Compound  Case  Theory  Remark  Result
the gas-phase reaction W(CO)5(NH3) → W(CO)4(NH3) + CO  -  a collision-limit estimate on r2SCAN-D4//PBE0-D3(BJ)  not checked against measurements  upper bound on log10(k∞/s⁻¹) at 200 °C -2.6; upper bound on log10(k∞/s⁻¹) at 300 °C 1.1; upper bound on log10(k∞/s⁻¹) at 400 °C 3.6
gas-phase reaction Mo(CO)5(CNMe) → Mo(CO)5 + CNMe  CNMe: methyl isocyanide  a collision-limit estimate on CCSD(T)//PBE0-D3(BJ)  not checked against measurements  upper bound on log10(k∞/s⁻¹) at 200 °C -2.3; upper bound on log10(k∞/s⁻¹) at 300 °C 1.3; upper bound on log10(k∞/s⁻¹) at 400 °C 3.7
gas-phase reaction RuBr2 → RuBr + Br  -  a collision-limit estimate on CCSD(T)//PBE0-D3(BJ)  not checked against measurements; spin-orbit coupling is treated only roughly; the program warned about an electronic state  upper bound on log10(k∞/s⁻¹) at 200 °C -21.4; upper bound on log10(k∞/s⁻¹) at 300 °C -14.8; upper bound on log10(k∞/s⁻¹) at 400 °C -10.1
gas-phase reaction LaCp2(hmds) → LaCp2 + hmds  hmds: bis(trimethylsilyl)amido  a collision-limit estimate on ωB97M(2)//PBE0-D3(BJ)  not checked against measurements  upper bound on log10(k∞/s⁻¹) at 200 °C -30.0; upper bound on log10(k∞/s⁻¹) at 300 °C -20.9; upper bound on log10(k∞/s⁻¹) at 400 °C -14.4
gas-phase reaction TaCl4(Me-amd) → TaCl3(Me-amd) + Cl  Me-amd: N,N'-dimethylacetamidinato  a collision-limit estimate on PBE0-D3(BJ)  not checked against measurements  upper bound on log10(k∞/s⁻¹) at 200 °C -23.7; upper bound on log10(k∞/s⁻¹) at 300 °C -16.6; upper bound on log10(k∞/s⁻¹) at 400 °C -11.6
gas-phase reaction InMeCl2 → InMeCl + Cl  -  a collision-limit estimate on r2SCAN-D4//PBE0-D3(BJ)  not checked against measurements  upper bound on log10(k∞/s⁻¹) at 200 °C -24.9; upper bound on log10(k∞/s⁻¹) at 300 °C -17.6; upper bound on log10(k∞/s⁻¹) at 400 °C -12.5
the gas-phase reaction Re(CF3)(CO)5 → Re(CF3)(CO)4 + CO  -  a collision-limit estimate on ωB97M(2)//PBE0-D3(BJ)  not checked against measurements  upper bound on log10(k∞/s⁻¹) at 200 °C -1.3; upper bound on log10(k∞/s⁻¹) at 300 °C 2.1; upper bound on log10(k∞/s⁻¹) at 400 °C 4.5
gas-phase reaction Ti(OMe)3(SMe) → Ti(OMe)3 + SMe  -  a collision-limit estimate on r2SCAN-D4//PBE0-D3(BJ)  not checked against measurements  upper bound on log10(k∞/s⁻¹) at 200 °C -13.7; upper bound on log10(k∞/s⁻¹) at 300 °C -7.9; upper bound on log10(k∞/s⁻¹) at 400 °C -3.9
gas-phase reaction Ge(OAc)2 → Ge(OAc) + OAc  -  a collision-limit estimate on PBE0-D3(BJ)  not checked against measurements  upper bound on log10(k∞/s⁻¹) at 200 °C -23.3; upper bound on log10(k∞/s⁻¹) at 300 °C -15.9; upper bound on log10(k∞/s⁻¹) at 400 °C -10.7
gas-phase reaction LaCp2(nPr) → LaCp2 + nPr  -  a collision-limit estimate on ωB97M(2)//PBE0-D3(BJ)  not checked against measurements  upper bound on log10(k∞/s⁻¹) at 200 °C -8.6; upper bound on log10(k∞/s⁻¹) at 300 °C -3.6; upper bound on log10(k∞/s⁻¹) at 400 °C 0.0
the gas-phase reaction Fe(CO)4(thf) → Fe(CO)3(thf) + CO  thf: tetrahydrofuran  a collision-limit estimate on ωB97M-V//PBE0-D3(BJ)  not checked against measurements; unsure, as CCSD(T) disagrees; a ground state's spin is unsure  upper bound on log10(k∞/s⁻¹) at 200 °C 10.1; upper bound on log10(k∞/s⁻¹) at 300 °C 11.8; upper bound on log10(k∞/s⁻¹) at 400 °C 13.0
gas-phase reaction Ru(CO)4(NCMe) → Ru(CO)4 + MeCN  NCMe: acetonitrile  a collision-limit estimate on PBE0-D3(BJ)  not checked against measurements  upper bound on log10(k∞/s⁻¹) at 200 °C 8.7; upper bound on log10(k∞/s⁻¹) at 300 °C 10.4
gas-phase reaction Os(CO)5 → Os(CO)4 + CO  -  a collision-limit estimate on ωB97M(2)//PBE0-D3(BJ)  not checked against measurements  upper bound on log10(k∞/s⁻¹) at 200 °C -0.8; upper bound on log10(k∞/s⁻¹) at 300 °C 2.5; upper bound on log10(k∞/s⁻¹) at 400 °C 4.9
the gas-phase reaction LaCp2(vinyl) → LaCp2 + vinyl  -  a collision-limit estimate on ωB97M-V//PBE0-D3(BJ)  not checked against measurements  upper bound on log10(k∞/s⁻¹) at 200 °C -18.0; upper bound on log10(k∞/s⁻¹) at 300 °C -11.4; upper bound on log10(k∞/s⁻¹) at 400 °C -6.8